{"formula": "aqueous Ta-O scission with NH3 as the etching species (TaO(OH)2-OTaO(OH)2 cluster for Ta2O5)", "case": "with 3 extra explicit water molecules and 1 M etchant, route where the new group first attaches to the metal", "xc": "LC-ωPBE-D3(BJ)/SMD//B3LYP-D4", "remark": "this method missed its lab check; includes the metal's uptake of water; the metal may hold too few waters; forms with a further bridge, which can be much lower, were left out", "G_rel of the Ta–N bond-forming, H-transfer transition state TS1 (25 °C, zero at separated reactants) [kJ/mol]": -38.4, "G(TS2) − G(separated reactants) for the Ta–O bond-breaking step at 25 °C [kJ/mol]": -36.9}
{"formula": "aqueous Ga-N scission with HF as the etching species (Ga(OH)2(H2O)-NHGa(OH)2(H2O) cluster for GaN)", "case": "with 3 extra explicit water molecules and 1 M etchant, route where the new group first attaches to the metal", "xc": "ωB97M-V/C-PCM//B3LYP-D4", "remark": "this method missed its lab check; includes the metal's uptake of water; the metal may hold too few waters; forms with a further bridge, which can be much lower, were left out", "relative Gibbs energy of TS1 (Ga-F formation, 25 °C, separated reactants taken as zero) [kJ/mol]": -5.8}
{"formula": "Ge–H bond of Ge(GeH3)3–H, a germanium cluster model, cleaved by OH⁻ with N(CH3)4⁺ in water", "case": "1 M pre-complexed etchant, +3 explicit H2O, direct reaction, no adduct formed", "xc": "PBE0-D3(BJ)/SMD//B3LYP-D4", "remark": "this method missed its lab check; no saddle was found, so a constrained structure stands in for it; in ωB97M-V/SMD it lies below a neighboring minimum, so is no barrier from that side", "ΔG‡ of the first step (concerted Ge–O formation and Ge–H cleavage) measured from the separated reactants at 25 °C [kJ/mol]": 112.4}
{"formula": "the aqueous cleavage of the Si-Si bond of SiF2-Si on an edge of a ten-atom cage cut from silicon and capped with H, as on a (100) face (a cluster model of silicon) by acid hydrolysis with H3O⁺", "case": "3 further explicit waters, etchant at 1 mol/L, associative path", "xc": "PBE0-D3(BJ)/SMD//B3LYP-D4", "remark": "this method missed its lab check; no saddle was found, so a constrained structure stands in for it; probably too high, as the hydronium must stay beside the bond", "relative Gibbs energy of TS1 (Si-O formation, 25 °C, separated reactants taken as zero) [kJ/mol]": 75.2, "G(TS3) − G(separated reactants), Si–Si breaks, 25 °C [kJ/mol]": 136.7}
{"formula": "aqueous oxidation of the Si-P bond of Si(OH)3-PH2 (a cluster model of phosphorus-doped silicon) by H2O2", "case": "1 M etchant, +3 explicit H2O, multi-step oxidation", "xc": "DLPNO-CCSD(T)/CBS//B3LYP-D4 plus ωB97M-V/SMD solvation", "remark": "this method missed its lab check; in ωB97M-V/SMD it lies below a neighboring minimum, so is no barrier from that side", "G_rel of the Si–O bond-forming, H-transfer transition state TS1 (25 °C, zero at separated reactants) [kJ/mol]": 79.9}
{"formula": "H2O2/NH3-mediated oxidation of the Ge-Ge bond of Ge(GeH3)2(OH)-GeH3 (cluster model for Ge) in water", "case": "microsolvated by 3 additional waters, 1 M etchant with its components preassociated, oxidation via a stepwise route", "xc": "PBE0-D3(BJ)/SMD//B3LYP-D4", "remark": "this method missed its lab check; in ωB97M-V/SMD it lies below a neighboring minimum, so is no barrier from that side", "G_rel of the Ge–O bond-forming, H-transfer transition state TS1 (25 °C, zero at separated reactants) [kJ/mol]": 36.3}
{"formula": "Si-F bond breaking on halogen-etched silicon with H2O as the attacking species (Si(SiH3)3-F cluster, aq.)", "case": "pure water, 4 explicit water molecules added, via the associative pathway", "xc": "ωB97M-V/C-PCM//B3LYP-D4", "remark": "this method missed its lab check; no saddle was found, so a constrained structure stands in for it", "relative Gibbs energy of TS1 (Si-O formation, 25 °C, separated reactants taken as zero) [kJ/mol]": 53.4}